First-principles data

According to PET-OMat-S (machine-learned potential), La2RhTe [R-3m] has a Hill-averaged shear modulus GH of 22.75 GPa, a Young's modulus (Voigt–Reuss–Hill average) of 59.97 GPa, a single-crystal elastic constant C11 of 81.45 GPa, a single-crystal elastic constant C12 of 33.86 GPa, a single-crystal elastic constant C13 of 43.76 GPa and a single-crystal elastic constant C33 of 91.84 GPa.

According to PET-OMat-S (machine-learned potential), MoCu6Al [P4/mmm] has a Hill-averaged shear modulus GH of 33.11 GPa, a Young's modulus (Voigt–Reuss–Hill average) of 92.28 GPa, a single-crystal elastic constant C11 of 243.9 GPa, a single-crystal elastic constant C12 of 43.53 GPa, a single-crystal elastic constant C13 of 138.6 GPa and a single-crystal elastic constant C33 of 177.0 GPa.

At the DFT-PBEsol level, cadmium tin diphosphide chalcopyrite shows a Hill-averaged shear modulus GH of 30.16 GPa, a Young's modulus (Voigt–Reuss–Hill average) of 78.34 GPa, a single-crystal elastic constant C11 of 91.06 GPa, a single-crystal elastic constant C12 of 51.70 GPa and a single-crystal elastic constant C13 of 52.25 GPa.

At the MACE-MPA-0 (machine-learned potential) level, BeZn2CdSe4 [P-42m] shows a Hill-averaged shear modulus GH of 25.43 GPa, a Young's modulus (Voigt–Reuss–Hill average) of 66.47 GPa, a single-crystal elastic constant C11 of 81.89 GPa, a single-crystal elastic constant C12 of 46.78 GPa, a single-crystal elastic constant C13 of 46.04 GPa and a single-crystal elastic constant C33 of 75.00 GPa.

According to MACE-MPA-0 (machine-learned potential), SrY2Ag2Au [I4mm] has a Hill-averaged shear modulus GH of 24.47 GPa, a Young's modulus (Voigt–Reuss–Hill average) of 62.89 GPa, a single-crystal elastic constant C11 of 84.04 GPa, a single-crystal elastic constant C12 of 28.52 GPa, a single-crystal elastic constant C13 of 32.05 GPa and a single-crystal elastic constant C33 of 85.86 GPa.

According to PET-MAD-S 1.6 (machine-learned potential), Ga2B2P3Sb [R3m] has a Hill-averaged shear modulus GH of 69.58 GPa, a Young's modulus (Voigt–Reuss–Hill average) of 169.9 GPa, a single-crystal elastic constant C11 of 202.1 GPa, a single-crystal elastic constant C12 of 55.67 GPa, a single-crystal elastic constant C13 of 39.73 GPa and a single-crystal elastic constant C33 of 240.1 GPa.

According to MACE-MPA-0 (machine-learned potential), CsInTe2 [I-4m2] has a Hill-averaged shear modulus GH of 9.48 GPa, a Young's modulus (Voigt–Reuss–Hill average) of 24.39 GPa, a single-crystal elastic constant C11 of 35.67 GPa, a single-crystal elastic constant C12 of 9.17 GPa, a single-crystal elastic constant C13 of 13.10 GPa and a single-crystal elastic constant C33 of 29.37 GPa.

At the PET-OMAD-S (machine-learned potential) level, WRu2Cu [Fm-3m] shows a Hill-averaged shear modulus GH of 90.30 GPa, a Young's modulus (Voigt–Reuss–Hill average) of 244.3 GPa, a single-crystal elastic constant C11 of 333.4 GPa, a single-crystal elastic constant C12 of 247.7 GPa, a single-crystal elastic constant C44 of 148.0 GPa and a Poisson's ratio (Hill) of 0.353.

According to SevenNet-0+D3(BJ) (machine-learned potential), ScSb3Se2Te4 [Pm] has a Hill-averaged shear modulus GH of 9.14 GPa, a Young's modulus (Voigt–Reuss–Hill average) of 25.20 GPa and a Poisson's ratio (Hill) of 0.378.

According to PET-OMAD-S (machine-learned potential), In2SnSe [I-42d] has a Hill-averaged shear modulus GH of 13.20 GPa, a Young's modulus (Voigt–Reuss–Hill average) of 35.62 GPa, a single-crystal elastic constant C11 of 49.50 GPa, a single-crystal elastic constant C12 of 35.21 GPa, a single-crystal elastic constant C13 of 33.09 GPa and a single-crystal elastic constant C33 of 51.27 GPa.

At the MACE-MPA-0 (machine-learned potential) level, KRhTe2 [P-3m1] shows a Hill-averaged shear modulus GH of 17.76 GPa, a Young's modulus (Voigt–Reuss–Hill average) of 46.91 GPa, a single-crystal elastic constant C11 of 72.13 GPa, a single-crystal elastic constant C12 of 34.13 GPa, a single-crystal elastic constant C13 of 28.55 GPa and a single-crystal elastic constant C33 of 66.12 GPa.

At the PET-OMat-S (machine-learned potential) level, SrScTe3 [C2/m] shows a Hill-averaged shear modulus GH of 14.31 GPa, a Young's modulus (Voigt–Reuss–Hill average) of 36.70 GPa, a highest Γ-point phonon frequency of the simulation cell of 197.2 cm-1, a Poisson's ratio (Hill) of 0.283, a longitudinal wave speed cL in a polycrystal of 3.219 km/s and a polycrystalline shear wave velocity of 1.772 km/s.

According to PET-OMat-S (machine-learned potential), Cs2GeCl5Br [I4mm] has a Hill-averaged shear modulus GH of 4.59 GPa, a Young's modulus (Voigt–Reuss–Hill average) of 11.65 GPa, a single-crystal elastic constant C11 of 15.47 GPa, a single-crystal elastic constant C12 of 4.66 GPa, a single-crystal elastic constant C13 of 5.83 GPa and a single-crystal elastic constant C33 of 12.28 GPa.

According to DFT-PBEsol, Ga3AlAs2Sb2 [P3m1] has a Hill-averaged shear modulus GH of 33.14 GPa, a Young's modulus (Voigt–Reuss–Hill average) of 83.83 GPa, a single-crystal elastic constant C11 of 107.1 GPa, a single-crystal elastic constant C12 of 41.95 GPa, a single-crystal elastic constant C13 of 27.31 GPa and a single-crystal elastic constant C33 of 127.7 GPa.

According to DFT-PBEsol, RbTaF6 (rubidium hexafluorotantalate(V)) [Fm-3m] has a Hill-averaged shear modulus GH of 4.56 GPa, a Young's modulus (Voigt–Reuss–Hill average) of 12.25 GPa, a single-crystal elastic constant C11 of 33.57 GPa, a single-crystal elastic constant C12 of 2.62 GPa and a single-crystal elastic constant C44 of 1.35 GPa.

According to PET-MAD-S 1.6 (machine-learned potential), Al6PAs5 [C222] has a Hill-averaged shear modulus GH of 41.14 GPa, a Young's modulus (Voigt–Reuss–Hill average) of 103.1 GPa, a Poisson's ratio (Hill) of 0.253, an empirical Vickers hardness estimate of 6.212 GPa, a longitudinal wave speed cL in a polycrystal of 5.975 km/s and a polycrystalline shear wave velocity of 3.435 km/s.

At the SevenNet-l3i5 (machine-learned potential) level, SrTaNO2 [P4mm] shows a Hill-averaged shear modulus GH of 75.22 GPa, a Young's modulus (Voigt–Reuss–Hill average) of 190.2 GPa, a single-crystal elastic constant C11 of 328.1 GPa, a single-crystal elastic constant C12 of 103.8 GPa, a single-crystal elastic constant C13 of 95.33 GPa and a single-crystal elastic constant C33 of 121.3 GPa.

At the PET-OMat-S (machine-learned potential) level, TaTiSiC3 [P3m1] shows a Hill-averaged shear modulus GH of 68.39 GPa, a Young's modulus (Voigt–Reuss–Hill average) of 181.2 GPa, a single-crystal elastic constant C11 of 288.1 GPa, a single-crystal elastic constant C12 of 95.81 GPa, a single-crystal elastic constant C13 of 114.7 GPa and a single-crystal elastic constant C33 of 333.4 GPa.

According to DFT-PBEsol, RbKNaTiOF5 [Imm2] has a Hill-averaged shear modulus GH of 25.46 GPa, a Young's modulus (Voigt–Reuss–Hill average) of 63.98 GPa, a highest Γ-point phonon frequency of the simulation cell of 865.2 cm-1, a Poisson's ratio (Hill) of 0.256, a longitudinal wave speed cL in a polycrystal of 4.758 km/s and a polycrystalline shear wave velocity of 2.723 km/s.

At the SevenNet-l3i5 (machine-learned potential) level, Y2La2ON3 [Pm] shows a Hill-averaged shear modulus GH of 67.88 GPa, a Young's modulus (Voigt–Reuss–Hill average) of 175.4 GPa, a Poisson's ratio (Hill) of 0.292, a longitudinal wave speed cL in a polycrystal of 5.953 km/s, a polycrystalline shear wave velocity of 3.226 km/s and a θD^el of 422.3 K.

At the SevenNet-0 (machine-learned potential) level, Sc6Zn2CO [Fm-3m] shows a Hill-averaged shear modulus GH of 33.07 GPa, a Young's modulus (Voigt–Reuss–Hill average) of 89.00 GPa, a highest Γ-point phonon frequency of the simulation cell of 557.0 cm-1, a Poisson's ratio (Hill) of 0.346, a longitudinal wave speed cL in a polycrystal of 5.827 km/s and a polycrystalline shear wave velocity of 2.830 km/s.

At the SevenNet-l3i5 (machine-learned potential) level, Mg4Au3Ga [P4/mmm] shows a Hill-averaged shear modulus GH of 9.03 GPa, a Young's modulus (Voigt–Reuss–Hill average) of 25.97 GPa, a single-crystal elastic constant C11 of 72.24 GPa, a single-crystal elastic constant C12 of 67.90 GPa, a single-crystal elastic constant C13 of 67.72 GPa and a single-crystal elastic constant C33 of 75.13 GPa.

When AuCu3 (Pm-3m) is measured, the Debye temperature is 284 K. When AuCu3 (fcc, Fm-3m) is measured, the Young's modulus is 114.74 GPa (polycrystal). According to PET-OMat-S (machine-learned potential), AuCu3 [Pmmm] has a Hill-averaged shear modulus GH of 35.94 GPa, a Young's modulus (Voigt–Reuss–Hill average) of 99.38 GPa, a Poisson's ratio (Hill) of 0.382, a longitudinal wave speed cL in a polycrystal of 3.968 km/s, a polycrystalline shear wave velocity of 1.731 km/s and a θD^el of 244.9 K.

According to DFT-PBEsol, Rb2KIrO6 [Fm-3m] has a Hill-averaged shear modulus GH of 17.21 GPa, a Young's modulus (Voigt–Reuss–Hill average) of 45.26 GPa, a single-crystal elastic constant C11 of 92.38 GPa, a single-crystal elastic constant C12 of 14.94 GPa and a single-crystal elastic constant C44 of 9.29 GPa.